GGA-PBEsol predicts that the (0 1 0) facet of TiGeN₂O in Cc, no. 9 (6.0 Å film) has an ionization potential of 5.40 eV.
r²SCAN predicts that the (1 0 0) facet of copper(II) tantalate in P1̄, no. 2 (10.9 Å film) (remark: not the ground state) has an ionization potential of 6.18 eV.
r²SCAN gives the (0 0 1) facet of CoGeTe in Pbca, no. 61 (5.5 Å film) an ionization potential of 5.12 eV.
SOGGA predicts that the (0 0 1) facet of LaBrI₂ in P2₁/m, no. 11 (22.5 Å film) has an ionization potential of 6.36 eV.
r²SCAN predicts that the (1 0 0) facet of SrSiAs₂O₈ in C2/m, no. 12 (3.9 Å film) has an ionization potential of 6.28 eV.
GGA-PBEsol predicts that the (0 1 0) facet of yttrium molybdenum nitride (YMoN₃) in P2₁/m, no. 11 (5.4 Å film) has an ionization potential of 4.09 eV.
OFR2 predicts that the (1 0 0) facet of lanthanum thallium sulfide (LaTl₅S₄) in C2/m, no. 12 (16.6 Å film) has an ionization potential of 4.70 eV.
HSE06 predicts that the (101̄0) facet of manganese aluminum oxide (Mn₂AlO₆) in P3̄1m, no. 162 (16.3 Å film) has an ionization potential of 7.04 eV.
GGA-PBEsol predicts that the (100) surface of InAl2P2As in I-4m2 (8.0 Å film) has an ionization potential of 5.41 eV.
GGA-PBEsol predicts that the (100) surface of La5PAs4 in Immm (8.6 Å film) has an ionization potential of 3.38 eV.
HSEsol gives the (0 1 0) facet of CsRbHOCl in Cm, no. 8 (8.6 Å film) an ionization potential of 4.86 eV.
HSE06 gives the (1 0 1) facet of lanthanum silver fluoride (LaAgF₄) in P4/mmm, no. 123 (9.9 Å film) an ionization potential of 7.45 eV.
HISS predicts that the (112̄0) facet of BeCdSSe in P3m1, no. 156 (9.5 Å film) has an ionization potential of 6.22 eV.
HSE06 gives the (1 0 0) facet of ordered In₀.₈Al₀.₂Sb in I4̄m2, no. 119 (4.6 Å film) an ionization potential of 5.19 eV.
N12-SX gives the (0 1 0) facet of CdZn₃S₃Se in Cm, no. 8 (9.8 Å film) an ionization potential of 6.52 eV.
HSE06 predicts that the (112̄0) facet of CsBiSTe in R3m, no. 160 (8.7 Å film) has an ionization potential of 4.50 eV.
HSE06 predicts that the (112̄0) facet of rubidium sodium lead arsenide (RbNaPb₂As₂) in P3m1, no. 156 (8.5 Å film) has an ionization potential of 3.50 eV.
HSE06 gives the (1 0 0) facet of thallium indium bromide (Tl₄InBr₅) in I4/m, no. 87 (20.7 Å film) an ionization potential of 5.60 eV.
r²SCAN predicts that the (112̄0) facet of CdZn₃Se₂Te₂ in P3m1, no. 156 (6.3 Å film) has an ionization potential of 5.84 eV.
TASK gives the (010) surface of InGaS2 in P21/m (11.0 Å film) an ionization potential of 5.06 eV.
r²SCAN gives the (001) surface of CrSbS3 in Pnma (18.8 Å film) an ionization potential of 5.40 eV.
r²SCAN gives the (1 0 0) facet of potassium mercury tin selenide (K₂HgSnSe₄) in I4̄2m, no. 121 (12.0 Å film) an ionization potential of 5.85 eV.
r²SCAN+D3(BJ) gives a sheet of In6TeS2Se3 in Cm (2 layers) (remark: doubtful) an ionization potential of 5.75 eV.
HISS+SOC gives the (010) surface of MgLa2ZrO6 in P21/c (8.6 Å film) an ionization potential of 7.00 eV.